First-principles data

DFT (PBEsol) run on Zn2Ca3Si4 in C2/m finished: DOS within ~0.2 eV of E_F = 0.306 states/eV per atom
DFT (r2SCAN) run on Ga8AsSb7 in Amm2 finished: computed largest eigenvalue gap in the neighborhood of the Fermi level = 0.336 eV, computed electronic gap between occupied and empty levels = 0.336 eV
PET-OMat-S (machine-learned potential) run on Ni9Pd3Co2Mn in Cm finished: transverse wave speed c_T in a polycrystalline solid = 2.891 km/s, Debye temperature from elastic constants = 420.8 K
MACE-MPA-0 (machine-learned potential) run on Al4CuPdCa2 in Amm2 finished: K_0 = 57 GPa
DFT (r2SCAN) run on Nb3Au2 in I4/mmm, La substituting for Nb (next to 5 Au and 9 Nb), 1 in 15 finished: ΔE_sub = 1.25 eV
DFT (r2SCAN) run on Co2AgAl in P-6m2, (11-20) surface, 8.0 Å film finished: DOS within ~0.2 eV of E_F = 0.577 states/eV per atom, spin polarization near E_F = -30.53 %, largest on-site spin moment = 1.874 μ_B
r²SCAN+SOC run on Pt3CuAl6 in P3m1, (11-20) surface, 6.3 Å film finished: vacuum work function = 4.70 eV
hybrid DFT (HSE06) run on (10-10) MgCsI3 surface in P63/mmc, slab thickness = 7.0 Å finished: computed electronic band gap = 4.55 eV; vs expt.: bulk MgCsI3 (CsNiCl3 type, P63/mmc): band gap 4.8 eV (approximate value)
DFT (PBEsol) run on CaLa13Zr2 in Amm2, middle pair finished: DOS within ~0.4 eV of E_F = 1.485 states/eV per atom
DFT (PBEsol) run on (100) AuBa2Se surface in Pmmn, slab thickness = 9.1 Å finished: average nearest-neighbor distance = 3.135 Å, film thickness (nucleus to nucleus) = 6.767 Å, shortest nearest-neighbor distance = 3.113 Å
r²SCAN+D3(BJ) run on SnTi2Hf2S10 in C2/m finished: unit-cell parameter a = 21.94 Å, lattice constant b = 3.551 Å, c lattice constant = 8.485 Å, mass per unit volume = 4.632 g/cm³, average nearest-neighbor distance = 2.463 Å, conventional-cell β = 104.6 degrees
DFT (PBEsol) run on Mg2La3In4 in C2/m, (010) surface, 9.9 Å film finished: surface energy γ = 0.98 J/m2
PET-OMat-S (machine-learned potential) run on Hf2Se3 in Cc, P substitutional on Se (site 3 of 6), 1/24 substitution finished: ΔE_sub = 0.20 eV
HSEsol run on MnCo3Ga4 in P4/mmm, (110) surface, 3.9 Å film finished: DOS within ~0.2 eV of E_F = 0.219 states/eV per atom, spin polarization near E_F = 3.84 %, largest on-site spin moment = 4.148 μ_B
DFT (r2SCAN) run on In5N3P2 in Cm, Sn substitutional on In (site 3 of 5), 1/15 substitution finished: unit-cell parameter a = 6.542 Å, lattice constant b = 3.778 Å, c lattice constant = 15.81 Å, ⟨d⟩ from the doped site to its 4 NNs = 2.456 Å, relative change in volume per atom = 0.444 %
DFT (r2SCAN) run on Ga3Pd2NiMg3 in P-62m finished: volume per atom = 15.7 A^3/atom